Simulation summary

Within LC-ωPBE-D3(BJ)/SMD//B3LYP-D4, Ge–Ge bond cleavage by water in the Ge cluster model Ge(GeH3)(OH)2-GeH3 in the aqueous phase (no further explicit waters, etchant at 1 mol/L, an alternative to the lowest path found, direct path with no adduct) (remark: this method missed its lab check; ωB97M-V's barriers for Ge and SiGe are far above those from measured etch rates) is found to have an overall free-energy barrier ΔG‡ (25 °C, largest climb from the reactants or any earlier minimum) of 189.2 kJ mol⁻¹.
Within ωB97M-V/SMD//B3LYP-D4, HF-induced Si–C bond rupture in SiF3-CH2Si(OH)3 (a molecular model of SiC or SiCO) in aqueous media (3 further explicit waters, etchant at 1 mol/L, associative path) (remark: this method missed its lab check) is found to have an overall free-energy barrier ΔG‡ (25 °C, largest climb from the reactants or any earlier minimum) of 134.4 kJ mol⁻¹, a log10 of the Eyring rate constant per bond (s⁻¹) at 25 °C and 1 M etchant of -10.8 and a common logarithm of the per-bond second-order rate constant k2 in L mol⁻¹ s⁻¹ (Eyring theory, 25 °C, infinite dilution) of -10.8.
Within LC-ωPBE-D3(BJ)/SMD//B3LYP-D4, the aqueous oxidation of the Si-H bond of SiH3-H by peracetic acid with HF (3 further explicit waters, etchant at 1 mol/L, its parts already together, one-step oxidation) (remark: this method missed its lab check) is found to have an overall free-energy barrier ΔG‡ (25 °C, largest climb from the reactants or any earlier minimum) of 154.0 kJ mol⁻¹ and a per-bond log10 TST rate (rate in s⁻¹) for 1 M preassociated etchant at T = 25 °C of -14.2.
Within r2SCAN-D4/SMD//B3LYP-D4, the aqueous cleavage of the Si-N bond of SiF3-N(SiH3)2 (a cluster model of silicon nitride) by acid hydrolysis with H3O⁺ (6 further explicit waters, etchant at 1 mol/L, associative path) (remark: this method missed its lab check; probably too high, as the hydronium must stay beside the bond; ωB97M-V's Si-N barriers are far below those from measured etch rates) is found to have an overall free-energy barrier ΔG‡ (25 °C, largest climb from the reactants or any earlier minimum) of 37.5 kJ mol⁻¹ and a log10 of the Eyring rate constant per bond (s⁻¹) at 25 °C and 1 M etchant of 6.2.